Calculated properties

* InGaZnO4 quenched into the amorphous state at 270 K ps⁻¹, O atom (neighbours Ga at 1.84 Å (which has 4 O), Zn at 1.94 Å (4 O), Zn at 1.97 Å (4 O), In at 2.52 Å (6 O)), defect-free, quenched sample 5: r²SCAN (remark: not checked against measurements; a learned potential made the glass) O 1s binding energy shift in the initial-state approximation, relative to the O mean in the pristine film 0.42 eV